Computed values

HSE06 gives a (112̄0)-oriented trigonal HfZrO surface (space group #156) (4.8 Å thick film) an average DOS within approximately ±0.2 eV of the Fermi level of 0.489 states/eV per atom.
r2SCAN gives the (101) surface of RhNi2Zn3 (space group P4/mmm) (8.3 Å film) an average DOS within approximately ±0.2 eV of the Fermi level of 0.516 states/eV per atom.
r2SCAN gives tetragonal YSc₂Pd₃ (space group #123) an average DOS within approximately ±0.2 eV of the Fermi level of 0.592 states/eV per atom.
r2SCAN gives a (010)-oriented orthorhombic Hf₃Pt₂PdZnIn₂ surface (space group #38) (12.9 Å thick film) an average DOS within approximately ±0.2 eV of the Fermi level of 0.607 states/eV per atom.
LDA predicts that a (110) film of FeCo₅Al₄ (t ≈ 8 Å, outermost Al atoms replaced with Ga) has an average DOS within approximately ±0.2 eV of the Fermi level of 0.738 states/eV per atom, a spin polarization P close to the Fermi level of -13.23 % and a largest atomic spin magnetic moment of 2.688 Bohr magnetons.
r²SCAN+rVV10 predicts that Co2ZnGe (space group P4/mmm) has an average DOS within approximately ±0.2 eV of the Fermi level of 0.560 states/eV per atom and an average v_F of 2.557 10⁵ m/s.
TM gives a (110)-oriented monoclinic Pd₈ZnIn₂ surface (space group #12) (11.7 Å thick film) an average DOS within approximately ±0.2 eV of the Fermi level of 0.449 states/eV per atom.
PBEsol predicts that a (100) film of Ti₂Pd₂In (thickness ≈ 11 Å, indices referred to the ordered cell, Pt substituted for the outermost Pd) (remark: doubtful: the cells may be in different spin or electronic states, so their differences needn't come from the stated change) has an average DOS within approximately ±0.2 eV of the Fermi level of 1.100 states/eV per atom.
OFR2 gives orthorhombic Ir₅Rh₄ (space group #71) an average DOS within approximately ±0.2 eV of the Fermi level of 1.066 states/eV per atom.
r²SCAN+SOC gives a (001)-oriented orthorhombic TiGe surface (space group #63) (9.2 Å thick film) an average DOS within approximately ±0.2 eV of the Fermi level of 0.382 states/eV per atom.
r²SCAN+SOC gives a (100)-oriented orthorhombic InGa₂N₂As surface (space group #44) (5.2 Å thick film) an average DOS within approximately ±0.2 eV of the Fermi level of 0.081 states/eV per atom.
r²SCAN+rVV10 gives a (10-10) film of MgYTl (about 13 Å thick) an average DOS within approximately ±0.2 eV of the Fermi level of 0.570 states/eV per atom.
HSE12 gives a (110)-oriented tetragonal YNb₂Ru₃ surface (space group #123) (6.7 Å thick film) an average DOS within approximately ±0.2 eV of the Fermi level of 0.514 states/eV per atom.
PBEsol predicts that a (112̄0)-oriented rhombohedral MgCd₂Sn₂Se₅ surface (space group #160) (6.1 Å thick film) has an average DOS within approximately ±0.2 eV of the Fermi level of 0.193 states/eV per atom.
PBEsol gives a (110)-oriented tetragonal MgTiAu₄ surface (space group #123) (4.8 Å thick film) an average DOS within approximately ±0.2 eV of the Fermi level of 0.883 states/eV per atom.
PBEsol predicts that a (110)-oriented monoclinic PtPdTe₄ surface (space group #12) (4.0 Å thick film) has an average DOS within approximately ±0.2 eV of the Fermi level of 0.598 states/eV per atom.
HSE06 gives the (10-10) surface of Pd5Zn (space group P-62m) (16.3 Å film) an average DOS within approximately ±0.2 eV of the Fermi level of 0.857 states/eV per atom.
HSE12s gives the (110) surface of La8PtAu2 (space group C2/m) (15.0 Å film) an average DOS within approximately ±0.2 eV of the Fermi level of 1.021 states/eV per atom.
r2SCAN predicts that a (010)-oriented monoclinic Sc₂AgGa₂ surface (space group #12) (6.3 Å thick film) has an average DOS within approximately ±0.2 eV of the Fermi level of 0.910 states/eV per atom.
HSE03 predicts that hexagonal YPd₂Sb (space group #194) has an average DOS within approximately ±0.2 eV of the Fermi level of 0.491 states/eV per atom.
HSE06 gives a (112̄0)-oriented hexagonal Co₄PtNi surface (space group #191) (6.0 Å thick film) (remark: doubtful: the cells may be in different spin or electronic states, so their differences needn't come from the stated change) an average DOS within approximately ±0.2 eV of the Fermi level of 0.291 states/eV per atom, a spin polarization P close to the Fermi level of -17.39 % and a largest atomic spin magnetic moment of 2.290 Bohr magnetons.
r²SCAN+SOC gives a (110)-oriented tetragonal Zr₂AuZn surface (space group #123) (6.6 Å thick film) an average DOS within approximately ±0.2 eV of the Fermi level of 1.075 states/eV per atom.
vdW-DF2 gives rhombohedral Au₄Zn (space group #166) an average DOS within approximately ±0.2 eV of the Fermi level of 0.300 states/eV per atom.
r2SCAN predicts that rhombohedral SrZrPI (space group #160) has an average DOS within approximately ±0.2 eV of the Fermi level of 0.378 states/eV per atom and an average v_F of 1.578 10⁵ m/s.